First-principles data

Formula; Symmetry; System; Functional; Remark; Result; experiment
FeNbO2Se2; Cmmm, no. 65; -; SCAN; not the ground state; total magnetic moment per atom 0.73 μ_B/atom; -
eskolaite (Cr2O3); -; -; r²SCAN0; -; computed band gap Eg 5.88 eV; band gap 3.3 eV (crystalline)
Ag6SiMoO8; R3, no. 146; +2.25% biaxial strain in the (10-10) plane; PET-OMat-S (machine-learned potential); -; "strain energy Es 2.716 meV/atom; average in-plane stress (tensile positive) 1.179 GPa"; -
HfSnS2Se2; -; two-dimensional (2D) nanosheet, +2% uniaxial strain in its plane, at right angles to a shortest lattice vector; HSE06; doubtful; IP 6.60 eV; -
Sn2SiGe7C10; C2; -; GFN1-xTB (tight binding); -; effective mass of electrons 0.52 mₑ; -
cubic SrVO3; Pm-3m; spins alternating (110) planes; PBE; -; density of states within about 0.4 eV of the Fermi energy 0.341 states/eV per atom; -
RuNbO4; Cmmm, no. 65; -; SCAN; -; total magnetic moment per atom 0.20 μ_B/atom; -
Cd5S2SeTe2; R3m; -1.5% uniaxial strain along [0001]; r2SCAN; -; computed band gap Eg 0.51 eV; -